First-principles data

CsSrF3 [Pm-3m, #221] was studied in r2SCAN meta-GGA (remark: without LO-TO splitting), where its top optical phonon equals 355 cm-1.
Ba3Ge2C6H3 [R3m, #160] was studied in r2SCAN meta-GGA, where its phonon-limited resistivity at 300 K along the best direction in r2SCAN equals 11.92 μΩ cm, its ratio of the highest to the lowest resistivity by direction in r2SCAN equals 79.89, its phonon-limited resistivity at 77 K by Ziman's formula in r2SCAN equals 2.27 μΩ cm, its rise of the phonon-limited resistivity with temperature at 300 K in r2SCAN equals 0.64 % per K, its Drude lifetime of the electrons at 300 K in r2SCAN equals 36.9 fs and its plasma energy in r2SCAN equals 2.73 eV.
Within r2SCAN+rVV10, BaMgS2 [Cmc21] is found to have a volume of 26.0 Å³/atom.
Within HSE06 hybrid DFT, PbSi2O6 [C2] is found to have a computed band gap of 3.52 eV.
Within HSE06 hybrid DFT, CaGa2Cl6 [R-3, #148] is found to have a computed least direct gap of 5.03 eV.
Within r2SCAN meta-GGA, NaBeBO3 [Cc] is found to have an electronic permittivity of 2.22.
beta-MnS [F-43m] was studied in HSE06 hybrid DFT, where its computed band gap equals 3.31 eV.
In2ZrS4Cl2 [P-3m1, #164] was studied in a calculation of effective masses (r2SCAN on HSE06+D3's structure, without spin-orbit coupling) (remark: or more), where its electron mass in the heaviest direction equals 50 mₑ.
Within r2SCAN+rVV10, CaPb3Br8 [R-3m, #166] is found to have an energy of formation of -1.33 eV/atom.
Within HSE06 hybrid DFT, Cs2Ni3S4 [Fddd, #70] is found to have a computed least direct gap of 2.78 eV.
HfGeTe [P4/nmm] was studied in r2SCAN meta-GGA, where its density equals 8.83 g/cm³, its energy above competing phases equals -24 meV/atom, its cohesive energy equals 4.93 eV/atom and its states at Fermi level equals 0.20 per eV per atom. Measurements on it find a density of 9.88 g/cm³ (tetragonal, X-ray density).
Within HSE06 hybrid DFT, Zn14As2S17 [Cm, #8] is found to have a computed least direct gap of 2.88 eV.
Within r2SCAN+rVV10, Li2AuI3 [P-42m, #111] is found to have a largest Brillouin figure n⁷p²/ρv of 1418.6 10⁻⁹ m² s/kg, a change of the mean refractive index with pressure of 67.83 10⁻³ per GPa, a largest stress-optic coefficient of 59.35 per TPa and a largest acousto-optic figure of merit for longitudinal sound of 193.5 10⁻¹⁵ s³/kg.
MoSe2 [P31m, #157] was studied in derived from perturbation theory for the dielectric response (r2SCAN), where its largest principal refractive index equals 4.78 and its mean Born charge of Mo equals -1.88 e.
SnGeF4 [P21, #4] (start: r²SCAN) was studied in G0W0@r2SCAN, where its least direct gap by G0W0 from r2SCAN equals 6.18 eV and its excess of the least direct gap over the band gap by G0W0 from r2SCAN equals 0.00 eV.
Within anisotropic Eliashberg theory in PBEsol, Lu2Au3Hg [P4mm, #99] is found to have a superconducting temperature by anisotropic Eliashberg theory of 0.0 K.
MgHgIn [Pmma, #51] was studied in r2SCAN meta-GGA, where its share of sunlight that a flat surface absorbs equals 13 %, its plasmonic quality −ε1/ε2 at 250 nm equals 3.26, its reflectance at 250 nm equals 80 %, its transmittance of daylight through a film 10 nm thick equals 22 % and its contrast of the reflectance between polarisations at 250 nm equals 6 points.
Within r2SCAN meta-GGA, NaCuH3 [I4/mcm, #140] is found to have a density of 3.57 g/cm³, an energy above competing phases of 53 meV/atom, a cohesive energy of 2.48 eV/atom and a states at Fermi level of 0.11 per eV per atom.
Within r2SCAN meta-GGA, NaSbSe2 [C2/c, #15] is found to have an electronic permittivity of 8.72, a lowest optical vibration at Γ of 48 cm⁻¹, a highest vibration at Γ, with the longitudinal shift of 220 cm⁻¹ and a mean frequency of the polar vibrations of 70 cm⁻¹.
Cs4Ta3SbF24 [R-3] was studied in r2SCAN meta-GGA, where its energy of formation equals -3.33 eV/atom.
NiPdBe2 [P4/mmm, #123] was studied in r2SCAN meta-GGA, where its energy of formation equals -0.50 eV/atom.
Within r2SCAN+rVV10, NaNbTe2 [R3m, #160] is found to have a density of 6.15 g/cm³, an energy above competing phases of 8 meV/atom and a cohesive energy of 3.99 eV/atom.
Ba2Mg [I4/mcm, #140] was studied in r2SCAN meta-GGA, where its net moment equals 0.13 μB/atom.
Within r2SCAN+rVV10, MgGa2Br8 [P-3m1, #164] is found to have a density of 4.20 g/cm³, an energy above competing phases of 32 meV/atom and a cohesive energy of 2.90 eV/atom.
Ti2CP [P63/mmc, #194] was studied in r2SCAN meta-GGA, where its phonon-limited resistivity at 300 K equals 30.6 μΩ cm.
BaPtS6 [R-3, #148] was studied in r2SCAN meta-GGA, where its volume equals 21.9 Å³/atom.
TlCa2SbTe4 [P21/m] was studied in HSE06 hybrid DFT, where its computed least direct gap equals 0.96 eV.
Nb4AsPTe4 [P-3m1] was studied in r2SCAN+rVV10, from the Fermi surface, where its mean plasma frequency equals 3.15 eV.
Within r2SCAN+rVV10, GeSb2I2 [R-3m, #166] is found to have an energy of formation of -0.15 eV/atom.
Within r2SCAN, of the electrons alone, at long wavelengths, RuAsP [Pmn21, #31] is found to have a birefringence of 0.543 and a refractive index of 4.309.
Within PBEsol, for the best-conducting or the mean polarisation, Mg4Pt5ZnGe5 [I-4] (wavelength: 633, thickness: 10) (remark: above a zero of ε1 at 2.66 eV that is too damped to count) is found to have an energy of the lowest plasmon for the best-conducting or the mean polarisation of 16.50 eV.
Within r2SCAN+rVV10, LiAcPo2 [R-3m, #166] is found to have a volume of 35.8 Å³/atom.